Computed values

TiSnO4 (I4_1md) by r2SCAN → calculated density 5.66 g/cm^3, E_compound − E_competing phases 49 meV atom⁻¹, atomization energy per atom 5.77 eV per atom
Sr2CdMoO6 (C2/m) by r2SCAN → calculated density 5.85 g/cm^3, E_compound − E_competing phases 16 meV atom⁻¹, atomization energy per atom 5.24 eV per atom
RaCaBi (I4/mmm) by r²SCAN+rVV10 → calculated density 6.42 g/cm^3, atomization energy per atom 3.11 eV per atom, DOS(E_F) 0.142 per eV per atom
ThMgGe (Pnma) by r2SCAN → calculated density 7.66 g/cm^3, E_compound − E_competing phases 89 meV atom⁻¹, atomization energy per atom 4.40 eV per atom, DOS(E_F) 0.36 per eV per atom
RbLaO2 (R-3m) by r2SCAN → calculated density 5.38 g/cm^3, E_compound − E_competing phases -102 meV atom⁻¹, atomization energy per atom 5.42 eV per atom
TiNbH4 (P4/mmm) by r2SCAN → calculated density 5.35 g/cm^3, E_compound − E_competing phases 2 meV atom⁻¹, atomization energy per atom 3.82 eV per atom, DOS(E_F) 0.35 per eV per atom
YScSb2 (R-3m) by r2SCAN → calculated density 5.67 g/cm^3, E_compound − E_competing phases 10 meV atom⁻¹, atomization energy per atom 4.56 eV per atom, DOS(E_F) 0.13 per eV per atom
SeO2 (Pbcm) by r²SCAN+rVV10 → calculated density 4.40 g/cm^3, atomization energy per atom 3.52 eV per atom [lab value: SeO2 (selenolite, tetragonal, P42/mbc): density 4.161 g/cm³ (299 K, X-ray diffraction)]
LiYPd (P-62m) by r2SCAN → calculated density 5.57 g/cm^3, atomization energy per atom 3.85 eV per atom, DOS(E_F) 0.632 per eV per atom
Zr2Si2AsTe (P4mm) by r²SCAN+rVV10 → calculated density 6.30 g/cm^3, E_compound − E_competing phases 36 meV atom⁻¹, atomization energy per atom 5.40 eV per atom, DOS(E_F) 0.28 per eV per atom
Na5F7 (R-3m) by LDA → calculated density 2.85 g/cm^3
K4HgP2 (R-3m) by r²SCAN+rVV10 → calculated density 2.84 g/cm^3, E_compound − E_competing phases -53 meV atom⁻¹, atomization energy per atom 2.13 eV per atom
TeOF2 (P2_12_12_1) by r²SCAN+rVV10 → calculated density 5.16 g/cm^3, E_compound − E_competing phases 29 meV atom⁻¹, atomization energy per atom 3.62 eV per atom
Sr2H2IBr (P4mm) by r2SCAN → calculated density 4.37 g/cm^3, E_compound − E_competing phases 6 meV atom⁻¹, atomization energy per atom 3.29 eV per atom
InSn2ICl4 (I4/mcm) by r2SCAN → calculated density 3.84 g/cm^3, E_compound − E_competing phases 78 meV atom⁻¹, atomization energy per atom 2.86 eV per atom
Hf2NiRh5 (P4/mmm) by r2SCAN → calculated density 13.19 g/cm^3, E_compound − E_competing phases -1 meV atom⁻¹, atomization energy per atom 6.31 eV per atom, DOS(E_F) 0.77 per eV per atom
Li5ReO6 (C2/m) by r2SCAN → calculated density 5.14 g/cm^3, E_compound − E_competing phases -115 meV atom⁻¹, atomization energy per atom 4.85 eV per atom
BaRhSi3 (I4mm) by r2SCAN → calculated density 5.56 g/cm^3, E_compound − E_competing phases 74 meV atom⁻¹, atomization energy per atom 4.84 eV per atom, DOS(E_F) 0.34 per eV per atom
Ca3LuPd4 (Im-3m) by r2SCAN → calculated density 7.15 g/cm^3, E_compound − E_competing phases 32 meV atom⁻¹, atomization energy per atom 4.09 eV per atom, DOS(E_F) 0.29 per eV per atom
NaCuTe (P2_1/m) by r²SCAN+rVV10 → calculated density 5.36 g/cm^3, atomization energy per atom 3.16 eV per atom
Sr3Ga2TiO8 (Pc) by r2SCAN → calculated density 5.34 g/cm^3, E_compound − E_competing phases 27 meV atom⁻¹, atomization energy per atom 5.63 eV per atom
ordered AlBr1.5Cl1.5 (P31m) by r²SCAN+rVV10 → calculated density 3.35 g/cm^3, E_compound − E_competing phases 16 meV atom⁻¹, atomization energy per atom 3.50 eV per atom
AgTa3S6 (P-62m) by r²SCAN+rVV10 → calculated density 6.92 g/cm^3, E_compound − E_competing phases 34 meV atom⁻¹, atomization energy per atom 5.69 eV per atom, DOS(E_F) 0.47 per eV per atom
YCuOSe (P4/nmm) by r²SCAN+rVV10 → calculated density 6.37 g/cm^3, E_compound − E_competing phases 8 meV atom⁻¹, atomization energy per atom 5.72 eV per atom
Mg2ZnSb2 (P3m1) by r²SCAN+rVV10 → calculated density 4.87 g/cm^3, E_compound − E_competing phases 12 meV atom⁻¹, atomization energy per atom 2.51 eV per atom
RhSn (P6/mmm) by r2SCAN → calculated density 9.48 g/cm^3, E_compound − E_competing phases 18 meV atom⁻¹, atomization energy per atom 4.82 eV per atom, DOS(E_F) 0.27 per eV per atom
AgScP2S6 (P-31c) by r²SCAN+rVV10 → calculated density 3.18 g/cm^3, E_compound − E_competing phases -38 meV atom⁻¹, atomization energy per atom 4.08 eV per atom
LiTlO2 (I41/amd) by r2SCAN → calculated density 8.46 g/cm^3, atomization energy per atom 3.57 eV per atom
Zr5Ti9S28 (P2/m) by r²SCAN+rVV10 → calculated density 3.43 g/cm^3, E_compound − E_competing phases 17 meV atom⁻¹, atomization energy per atom 5.41 eV per atom
Ba2AgS2Br2 (I4/mmm) by r²SCAN+rVV10 → calculated density 4.95 g/cm^3, E_compound − E_competing phases 7 meV atom⁻¹, atomization energy per atom 4.22 eV per atom, DOS(E_F) 0.10 per eV per atom
Li2ZnW2N4 (P3m1) by r2SCAN → calculated density 9.70 g/cm^3, E_compound − E_competing phases 114 meV atom⁻¹, atomization energy per atom 5.03 eV per atom
Li2CrO2F (P6_3/mmc) by r²SCAN+U → calculated density 3.76 g/cm^3, E_compound − E_competing phases 22 meV atom⁻¹